| crystal | system | method | remark | result |
|---|---|---|---|---|
| Mn + I system (two neutral atoms in free space) | head-on approach along the lowest potential curve found, at the stated c.m. energy | scalar-relativistic ωB97M-V | not checked against measurements | distance of closest approach at 1 eV 1.951 Å; distance of closest approach at 3 eV 1.847 Å; distance of closest approach at 10 eV 1.650 Å; distance of closest approach at 30 eV 1.414 Å; distance of closest approach at 100 eV 1.124 Å; distance of closest approach at 300 eV 0.869 Å |
| bare Mo(110) | N atom (bonded to N, and to 3 Mo of the surface) of intact adsorbed N2O, coverage 0.89 per nm² | r²SCAN+rVV10 | at best metastable, as a reacted form is lower | d(N–N) 1.37 Å; closest N–Mo contact distance to the surface 2.08 Å; length of the longest bond from nitrogen to surface molybdenum 2.26 Å; vertical offset Δz from the highest non-H atom of the pre-adsorption surface 1.3 Å |